First-principles data

With r2SCAN+rVV10, we obtain for P (space group Cmce) (black-phosphorus-type structure, axes a < c < b, in shear on (010) along [101], other stresses relaxed) a gap between the layers (at 0% shear strain) of 3.223 Å, a gap between the layers (at 1.4% shear strain) of 3.223 Å, a gap between the layers (at 3.5% shear strain) of 3.223 Å, a gap between the layers (at 7% shear strain) of 3.233 Å, a gap between the layers (at 10.5% shear strain) of 3.255 Å and a gap between the layers (at 12.2% shear strain) of 3.269 Å.